DFT results

r2SCAN, with a core hole gives hexagonal PPaPt (P-6m2, no. 187) (element: Pt) a mean Pt 4f7/2 BE (with core hole) of 72.93 eV and a range of Pt 4f7/2 core-level binding energies across sites of 0.00 eV.
r2SCAN+rVV10 predicts that SrSb2SeF (P21/m) has a calculated bandgap energy of 0.00 eV.
r²SCAN predicts that orthorhombic B₃CoMo₃ (Cmcm, no. 63) has a crystal density of 8.84 g/cm3, a cohesion energy of 6.23 eV atom⁻¹ and a DOS at EF of 0.458 per eV per atom.
r²SCAN predicts that monoclinic As₆Ca₅P₂ (C2/m, no. 12) has a crystal density of 3.72 g/cm3, an energy above the convex hull of competing phases of -11 meV/atom and a cohesion energy of 3.68 eV atom⁻¹.
PBEsol gives tetragonal P₈SSn₉ (I4/mmm, no. 139) a mean atomic volume of 21.1 Å³/atom.
linear response in PBEsol predicts that tetragonal ordered AgCd₀.₅Zn₀.₅ (P4/mmm, no. 123) has a total EPC strength of 0.29.
r²SCAN gives BaMgSn2 (Cmcm) a mean atomic volume of 31.7 Å³/atom.
r²SCAN predicts that orthorhombic AuLaO₃ (Pnma, no. 62) (remark: without LO-TO splitting) has a highest phonon wavenumber at q = 0 (without LO–TO splitting) of 615 1/cm.
r²SCAN gives Na2LiBe2F7 (P-421m) a crystal density of 2.49 g/cm3, an energy above the convex hull of competing phases of 4 meV/atom and a cohesion energy of 4.77 eV atom⁻¹.
DD-r2SCANH with spin-orbit coupling gives tetragonal CsGaI₄ (I-42m, no. 121) a calculated bandgap energy of 4.78 eV.
r²SCAN predicts that tetragonal AsCaPt (I4₁md, no. 109) has a crystal density of 8.07 g/cm3, an energy above the convex hull of competing phases of -72 meV/atom, a cohesion energy of 4.70 eV atom⁻¹ and a DOS at EF of 0.30 per eV per atom.
HSE06 predicts that orthorhombic DyLiO₆Ti₂ (Pmn2₁, no. 31) (remark: 4f levels left out) has a calculated minimum vertical gap between the valence and conduction bands of 4.63 eV.